| Compound | Symmetry | System | Theory | Remark | Result |
|---|---|---|---|---|---|
| Fe2Ga3Al5 intermetallic | Pbcm, No. 57 | - | DFT (r2SCAN) | - | highest magnetic moment on any atom 1.29 μ_B; saturation magnetization 0.00 T; modulus of the electron spin polarization P(EF) 0.00 %; energy of the lowest non-ferromagnetic order relative to the ferromagnetic state -39 meV per magnetic atom |
| Co2NBr | C2, No. 5 | - | r2SCAN+rVV10 | - | formation energy per atom 0.0 eV/atom |
| calcium zinc oxide (CaZn3O4) | Cm, No. 8 | - | DFT (r2SCAN) | - | magnetization M 0.0 μ_B/atom |
| rhodium vanadium sulfide (RhVS4) | P4_1, No. 76 | - | HSE06+D3 | - | formation energy per atom -0.8 eV/atom |
| Mn2TiO5 | Cc | - | r2SCAN+U | - | shear elastic modulus 57 GPa; elastic modulus (E) 155 GPa |
| hafnium antimonide (HfSb) | P2_13, No. 198 | (210) surface | DFT (r2SCAN) | - | γ_surf 1.2 J/m2 |
| molybdenum nitride (Mo3N20) | I4_1/amd, No. 141 | (112) surface | DFT (r2SCAN) | - | γ_surf 0.2 J/m2 |
| Nb2VMn6 | P1 | - | DFT (r2SCAN) | - | magnetization M 0.0 μ_B/atom |
| calcium boride (Ca7B2) | Fmm2, No. 42 | - | DFT (r2SCAN) | - | theoretical bandgap 0.0 eV |
| zinc aluminum tin oxide (ZnAl2SnO6) | Cm, No. 8 | non-spin-polarized | r2SCAN+rVV10 | - | V/N 10 Å³ per atom |
| strontium silver niobium oxide (SrAgNbO4) | P-6c2, No. 188 | - | DFT (r2SCAN) | - | formation energy per atom -2.4 eV/atom |
| ZnGaAlAs2Se | P3m1 | - | hybrid DFT (HSE06) | - | theoretical bandgap 1.8 eV |
| calcium tin sulfide (Ca2SnS4) | I-4, No. 82 | - | TASK | - | theoretical difference between the minimum direct gap and the fundamental gap with the TASK functional 0.15 eV |
| cesium manganese iron oxide (Cs4MnFe3O8) | P4_2/m, No. 84 | - | hybrid DFT (HSE06) | - | highest magnetic moment on any atom 3.73 μ_B; saturation magnetization 0.04 T; energy of the lowest non-ferromagnetic order relative to the ferromagnetic state -210 meV per magnetic atom |
| LaCoGe | P4/nmm | - | DFT (r2SCAN) | - | magnetization M 0.0 μ_B/atom |
| NaLi2Mn4N3S | P4mm | (101) surface | DFT (r2SCAN) | perhaps lowered by a distortion | γ_surf 0.3 J/m2 |